DFT results

| formula | symmetry | functional | remark | electron effective mass [electron masses] |
|---|---|---|---|---|
| rhombohedral CuScSeTe | R-3m | GGA-PBEsol | - | 0.74 |
| triclinic Po3S2Se4 | P1 | rVV10 | - | 0.14 |
| trigonal Ag2Cl6Hf | P-31m | vdW-DF2 | - | 0.64 |
| orthorhombic HgSe4TeZn4 | Imm2 | GGA-PBEsol | doubtful: the gap is so narrow that the bands may be inverted | 0.05 |
| hexagonal GeMgS2 | P63mc | SCAN+rVV10 | - | 0.41 |
| monoclinic AlCsTe2 | C2/c | GGA-PBEsol | - | 0.76 |
| orthorhombic F3Li2Rb | Immm | r²SCAN | - | 0.57 |
| rhombohedral F6HfHg | R-3 | GGA-PBEsol | - | 0.72 |
| Zn2AlNO2 | Cmc21 | r2SCAN+D3(BJ) | - | 0.27 |
| hexagonal CaClNSr | P63mc | GGA-PBEsol | - | 0.71 |
| InGa3P2Sb2 | C2 | DFT-LDA | - | 0.04 |
| trigonal KS2Sc | P-3m1 | GGA-PBEsol | - | 0.77 |